β-Ga2O3 (C2/m), Ca on Ga's site next to interstitial Li, charge +1, spin 1/2, on the Ga site with 6 O at a mean 2.00 Å, about C1 symmetry, nucleus: Ca with 6 O at 2.14 to 2.31 Å, part of the defect, 2.31 Å from the atom with the most spin / DFT-HSE06 (remark: the isotropic part lacks core polarization) / smallest principal ⁴³Ca hyperfine interaction constant by absolute value: 1.06 MHz / ⁴³Ca hyperfine tensor eigenvalue of intermediate absolute value: 2.55 MHz / largest-magnitude principal value of the ⁴³Ca hyperfine tensor: 2.63 MHz
clean (10-10) surface of GaN, Cl atom (bonded to Ga of the surface) of reacted SiCl4 (split into Cl3Si (on Ga and N) and Cl (on Ga)), at a coverage of 1.01/nm² / HSE06 ΔSCF on r2SCAN+rVV10 geometries (remark: its lab check passed, but had no case like this; other products may be lower) / Cl 2p3/2 BE (vs. E_vac of the adsorbate-free surface, one-point calibration to experiment): 203.28 eV
ZnF2(110), ligand transfer F* + GaCl3 → Cl* + GaFCl2, which hands Cl to a top Zn atom (originally bonded to 5 F), 1.65 nm² cell / HSE06-D3(BJ)//r2SCAN+rVV10 (remark: not checked against measurements) / energy of the lowest-energy bound state located relative to the separated reactants: -2.16 eV / ΔE from the most strongly bound state found to the isolated products: 2.28 eV
MoSi2 (I4/mmm), interstitial Si, in an open site, not as a dumbbell, lowest such form found / PBEsol + dilute-defect thermodynamics (remark: not checked against measurements; may not be converged with the cell's size) / apparent defect formation energy at 300 °C, stoichiometric composition: 5.16 eV / E_f^eff (300 °C, 0.2 at.% excess Mo): 6.82 eV / E_f^eff (300 °C, 0.2 at.% excess Si): 3.97 eV
protonolysis reaction Ti(CH3)Cl3 + HN(CH3)2 → Ti(N(CH3)2)(CH3)Cl2 + HCl in the gas phase / PW6B95-D3(BJ)//ωB97X-D3(BJ) (remark: the same calculation in ωB97M-V missed its lab check on transition metals' reaction enthalpies) / enthalpy change from reactants to products at 298 K: 49.4 kJ/mol
α-aluminum(III) oxide, Ga–Cu complex (Ga_Al–Cu_i), charge 0, spin 1/2, about C3 symmetry, nucleus: O with 3 Al at 1.84 to 2.04 Å and 1 Ga at 1.92 Å, 1.92 Å from the atom with the most spin, mean of 3 alike / DFT-HSE06 (remark: this charge is never the stable one) / principal component of A(¹⁷O) with the smallest absolute value: -33.5 MHz / oxygen-17 hyperfine interaction tensor eigenvalue with the middle absolute value: -33.7 MHz / largest-magnitude principal value of the ¹⁷O hyperfine tensor: -50.9 MHz / core contribution to the ¹⁷O Fermi contact term: 3.93 MHz
elementary step CH3CH2OH* → CH3CHOH* + H* on F-covered Ru(0001) with 11.8 preadsorbed F atoms per nm², cell cross-section 1.02 nm^2 / optB88-vdW//rev-vdW-DF2 (remark: the same calculation in rev-vdW-DF2 missed its lab check on clean surfaces' barriers) / activation energy (E_a) relative to the adsorbed reactant state: 1.92 eV
ZrSi2 (Cmcm), Cr on Si's site, the lowest of the inequivalent sites, rich limits set by the pure elements or spontaneous vacancies, ignoring other compounds / optB86b-vdW on r2SCAN geometries (remark: not checked against measurements) / defect formation energy of dissolved Cr, Zr-rich chemical potentials, bulk Cr reference: 0.66 eV / defect formation energy of dissolved Cr, Si-rich chemical potentials, bulk Cr reference: 1.66 eV